compound, symmetry, case, theory, remark, result
tetragonal ordered InAs0.8Sb0.2, I-4m2, -, GFN1-xTB (tight binding), -, lowest optical phonon frequency at Γ (imaginary shown as negative) -27.43 cm-1
rhombohedral CSY2, R3m, biaxially strained by -1.5% in the (11-20) plane, PBEsol0, -, calculated minimum direct band gap 1.642 eV
orthorhombic Al3CuRu2, Cmmm, P = 5 GPa, LDA, -, electronic DOS in a window of about ±0.2 eV centered on the Fermi energy 0.314 states/eV per atom
monoclinic Ge3SSe2Y6, C2/m, -, r2SCAN, -, lowest optical phonon frequency at Γ (imaginary shown as negative) 105.3 cm-1
rhombohedral AgCNS, R3m, uniaxial strain ε = +0.5% along [1-100], LDA, -, "E_strain 0.007 meV atom⁻¹; uniaxial stress (+ tensile, − compressive) 0.059 GPa"
trigonal Pt2S2Se4Ta, P3m1, -, rev-vdW-DF2, doubtful: it includes the strain energy of another functional's geometry, heat of formation -0.56 eV per atom
orthorhombic MgPb2SSe2, Imm2, -, r2SCAN+SOC, -, CBM effective mass 0.23 mₑ
tetragonal Ge2O8TaY, I-4m2, -, PBEsol, -, heat of formation -2.44 eV per atom
hexagonal CoRhTa, P6_3/mmc, "+3% biaxial strain in (0001), no Poisson relaxation", HSE06, -, electronic DOS in a window of about ±0.2 eV centered on the Fermi energy 0.736 states/eV per atom; E_strain 48.71 meV atom⁻¹; average in-plane stress (tensile positive) 17.82 GPa
ZrGeO4, I41/a, -0.75% biaxial strain in the (001) plane, DSH, -, calculated band gap Eg 7.13 eV
tetragonal BPtRh2Sc, P4/mmm, -, r2SCAN, -, mean atomic volume 14.0 Å3/atom
SrAcInO4, I4mm, -, SevenNet-0+D3(BJ) (machine-learned potential), -, lowest optical phonon frequency at Γ (imaginary shown as negative) 18.34 cm-1
Zr4SiC2Sb, P-6m2, -, PBEsol, without LO-TO splitting, top zone-centre optical mode 557 cm-1
tetragonal ordered Mg0.5Hg0.25Zn0.25S, P-4m2, -, optB88-vdW, -, CBM effective mass 0.19 mₑ
orthorhombic ordered Sc0.5Al0.5N, Pmc2_1, uniaxial strain ε = -0.75% along [010], WC, -, calculated minimum direct band gap 2.318 eV
cubic AuBrCs2, Fm-3m, -, r2SCAN, without LO-TO splitting, top zone-centre optical mode 71 cm-1